First-principles data

AgLu<sub>2</sub>Sc<sub>3</sub>Se<sub>8</sub> (R3m); PBEsol; formation enthalpy -1.51 eV atom⁻¹